{"compound": "Sr2AuIn6", "space_group": "P-3m1", "system": "Sn substituting for In, 1 in 36", "method": "r2SCAN+rVV10", "DOS within ~0.4 eV of E_F [states/eV per atom]": 0.464}
{"compound": "In4MgNi2(10-11) surface", "space_group": "#166", "system": "11.1 Å film", "method": "SG4", "WF [eV]": 3.80}
{"compound": "B19 TiPd", "space_group": "Pmma", "system": "Hf substituting for Ti, 1 in 16", "method": "PBEsol", "DOS within ~0.4 eV of E_F [states/eV per atom]": 1.147}
{"compound": "AsCdGePSn", "space_group": "#1", "system": "tellurium-on-arsenic substitution (Te_{As}), 1 in 7", "method": "r²SCAN", "substitutional energy [eV]": 0.40}
{"compound": "GaPt4Sn", "space_group": "#123", "system": "neutral platinum-on-gallium antisite defect (Pt_{Ga}), 24-atom cell, from the pure elements", "method": "PBEsol", "formation energy [eV]": 2.94}
{"compound": "BrO4Tl", "space_group": "#62", "method": "MACE-MPA-0 (machine-learned potential)", "formation enthalpy [eV/atom]": -0.24}
{"compound": "Al2As4In3Sb", "space_group": "#44", "method": "r2SCAN+SOC", "CBM effective mass [mₑ]": 0.06}
{"compound": "Y3Cu4Si4", "space_group": "C2/m", "system": "Co substituting for Cu, 1 in 12", "method": "r²SCAN", "DOS within ~0.4 eV of E_F [states/eV per atom]": 0.248, "DOS spin polarization near E_F [%]": -7.41}
{"compound": "GdNbO4", "space_group": "C2/c", "system": "Eu substituting for Gd, 1 in 4", "method": "vdW-DF-cx+U", "M_tot per cell [Bohr magnetons]": 27, "largest atomic spin magnetic moment [Bohr magnetons]": 6.842}
{"compound": "orthorhombic perovskite strontium zirconate", "space_group": "#62", "method": "GAM", "calculated largest energy gap near the Fermi level [eV]": 3.795, "calculated energy of the lowest unoccupied state relative to the highest occupied state [eV]": 3.795}
{"compound": "CaO4Ru", "space_group": "#141", "system": "magnesium-on-calcium substitution (Mg_{Ca}), 1 in 6", "method": "r²SCAN", "cell length a [Å]": 7.294, "c-axis length [Å]": 6.465, "average bond length at the dopant site (8 nearest neighbors) [Å]": 2.331, "relative change in volume per atom [%]": -2.587}
{"compound": "AlAsGa3N3", "space_group": "#6", "system": "neutral nitrogen vacancy (V_{N}) (site 4 of 6), 32-atom cell", "method": "r²SCAN", "DOS within ~0.4 eV of E_F [states/eV per atom]": 0.093}
{"compound": "Ba3Ni2O6", "space_group": "I4/mmm", "system": "(101) surface, 3.8 Å film", "method": "r²SCAN", "average nearest-neighbor distance [Å]": 2.066, "height difference between the highest and lowest nuclei in the film [Å]": 2.681, "closest atom–atom distance [Å]": 1.828}
{"compound": "AsSc3Se2(010) surface", "space_group": "#12", "system": "17.2 Å film", "method": "vdW-DF2", "calculated VBM–CBM gap [eV]": 0.00}
{"compound": "CuMg5Rh6", "space_group": "#71", "method": "HSE06", "calculated VBM–CBM gap [eV]": 0.00}
{"compound": "AlCu3Pt4(100) surface", "space_group": "#12", "system": "7.9 Å film", "method": "PBEsol", "surface energy γ [J/m^2]": 2.14}
{"compound": "silver tetracyanoborate", "space_group": "#215", "system": "molybdenum-on-silver substitution (Mo_{Ag}), 1 in 4", "method": "PBEsol+DMFT", "max. long-lived d moment (PM state) [Bohr magnetons]": 0.617, "largest instantaneous d-shell moment m_inst [Bohr magnetons]": 1.518}
{"compound": "ordered Ba0.5Sr0.25Ca0.25", "space_group": "#99", "system": "magnesium-on-barium substitution (Mg_{Ba}) (next to 8 Ba, 4 Ca and 2 Sr), 1 in 16", "method": "HSE06", "DOS within ~0.4 eV of E_F [states/eV per atom]": 1.124}
{"compound": "Cd5Hg2Se7", "space_group": "#1", "system": "neutral cadmium vacancy (V_{Cd}) (site 2 of 5), 28-atom cell, from the pure elements", "method": "SCAN+rVV10", "remark": "doubtful: it includes the strain energy of another functional's geometry", "formation energy [eV]": 3.46}
{"compound": "CoAg3Cu2", "space_group": "P3m1", "system": "(11-20) surface, 4.1 Å film", "method": "r²SCAN", "surface energy γ [J/m^2]": 1.26}
{"compound": "ZnCdSn2O6", "space_group": "R3", "method": "PBEsol+D3", "CBM effective mass [mₑ]": 0.16}
{"compound": "K3NbO8", "space_group": "#121", "system": "barium-on-potassium substitution (Ba_{K}) (8-fold site), 1 in 12", "method": "PBEsol", "remark": "doubtful", "substitutional energy [eV]": -0.49}
{"compound": "VMnAl2", "space_group": "F-43m", "method": "LDA", "remark": "doubtful: it includes the strain energy of another functional's geometry", "formation enthalpy [eV/atom]": -0.26}
{"compound": "Y6In2NO", "space_group": "Fm-3m", "method": "SevenNet-l3i5 (machine-learned potential)", "formation enthalpy [eV/atom]": -1.30}